Calculations on the (110) surface of PtNiCu3 [Imm2] (8.4 Å film) with EAM (force field) yield a surface energy of 1.98 J/m2.
Calculations on the (010) surface of NiCu$_{4}$Al$_{2}$ intermetallic [Cm, No. 8] (5.4 Å film) with HSE06 (remark: doubtful: it includes the strain energy of another functional's geometry) yield a surface energy of 1.58 J/m2.
With r2SCAN, we obtain for the (110) surface of Ni$_{2}$AgCuIn$_{8}$ intermetallic [P422, No. 89] (9.3 Å film) a surface energy of 0.62 J/m2.
With PBEsol, we obtain for the (10$\bar{1}$0) surface of Sr$_{2}$Cu$_{3}$Al$_{6}$ intermetallic [P$\bar{6}$2m, No. 189] (6.7 Å film) a surface energy of 0.98 J/m2.
With HSE06, we obtain for the (100) surface of HfNb4N5 [I4/m] (3.5 Å film) (remark: doubtful: it includes the strain energy of another functional's geometry) a surface energy of 1.68 J/m2.
Calculations on the (110) surface of Rh$_{3}$Cu$_{4}$ intermetallic [I4/mmm, No. 139] (7.5 Å film) with PBEsol yield a surface energy of 2.32 J/m2.
Calculations on the (110) surface of Ag$_{4}$CuIn intermetallic [P4/mmm, No. 123] (8.4 Å film) with HISS (remark: doubtful: it includes the strain energy of another functional's geometry) yield a surface energy of 0.84 J/m2.
Calculations on the (110) surface of Nb5Cr4Fe [P4/mmm] (4.3 Å film) with r2SCAN+rVV10 (remark: doubtful: it includes the strain energy of another functional's geometry) yield a surface energy of 2.54 J/m2.
With HSE06, we obtain for the (010) surface of Ag2Cu3In [Cm] (9.1 Å film) (remark: doubtful: it includes the strain energy of another functional's geometry) a surface energy of 1.07 J/m2.
Calculations on the (001) surface of CaAgF4 [I41/a] (10.1 Å film) with OFR2 (remark: doubtful: it includes the strain energy of another functional's geometry) yield a surface energy of 0.44 J/m2.
With r2SCAN, we obtain for the (10$\bar{1}$0) surface of BaPt$_{2}$In intermetallic [P6$_{3}$/mmc, No. 194] (12.0 Å film) a surface energy of 1.22 J/m2.
With SevenNet-l3i5 (machine-learned potential), we obtain for the (11-20) surface of RuNi2Cu [P-6m2] (7.7 Å film) a surface energy of 2.05 J/m2.
Calculations on the (110) surface of MgLa$_{2}$Al intermetallic [Fm$\bar{3}$m, No. 225] (5.4 Å film) with HSE06 (remark: doubtful: it includes the strain energy of another functional's geometry) yield a surface energy of 0.92 J/m2.
Calculations on the (10$\bar{1}$0) surface of yttrium gold silicide YAuSi [P$\bar{6}$2m, No. 189] (12.0 Å film) with LDA (remark: doubtful: it includes the strain energy of another functional's geometry) yield a surface energy of 1.91 J/m2.
Calculations on the (11$\bar{2}$0) Mg$_{2}$CaAsSb surface [P3m1, No. 156] (11.2 Å film) with r2SCAN+rVV10 (remark: doubtful: it includes the strain energy of another functional's geometry) yield a surface energy of 0.88 J/m2.
With PBEsol+SOC, we obtain for the (010) surface of plutonium nickel carbide PuNiC$_{2}$ [Amm2, No. 38] (4.5 Å film) a surface energy of 2.22 J/m2.
Calculations on the (100) surface of YZn$_{2}$Ga$_{2}$ intermetallic [I4/mmm, No. 139] (12.1 Å film) with vdW-DF3-opt2 (remark: doubtful: it includes the strain energy of another functional's geometry) yield a surface energy of 1.15 J/m2.
With HISS, we obtain for the (110) full-Heusler SnPd$_{2}$Hf surface (9.2 Å film) (remark: doubtful: it includes the strain energy of another functional's geometry) a surface energy of 1.54 J/m2.
Calculations on the (001) surface of VNiGe [P21/m] (13.4 Å film) with PBEsol yield a surface energy of 2.64 J/m2.
Calculations on the (100) surface of gadolinium chromium silicide GdCr$_{2}$Si$_{2}$ [I4/mmm, No. 139] (7.6 Å film) with PBEsol (remark: doubtful: the cells may be in different spin or electronic states, so their differences needn't come from the stated change) yield a surface energy of 2.12 J/m2.
With r2SCAN, we obtain for the (10$\bar{1}$1) surface of RhCo$_{2}$Al$_{4}$ intermetallic [R$\bar{3}$m, No. 166] (10.4 Å film) a surface energy of 1.95 J/m2.
Calculations on the (010) surface of wolframite-type ScNbO4 [P2/c] (17.0 Å film) with SevenNet-l3i5 (machine-learned potential) (remark: doubtful: the cells may differ in a second way, such as a distortion that only some of them made, so their differences needn't come from the stated change) yield a surface energy of 0.74 J/m2.
With PBEsol, we obtain for the (11$\bar{2}$0) surface of CoNiCu$_{2}$ intermetallic [R3m, No. 160] (5.0 Å film) a surface energy of 2.36 J/m2.
With HSE06, we obtain for the (100) ordered CdSe$_{0.5}$Te$_{0.5}$ surface [P4/nmm, No. 129] (8.3 Å film) (remark: doubtful: it includes the strain energy of another functional's geometry) a surface energy of -0.02 J/m2.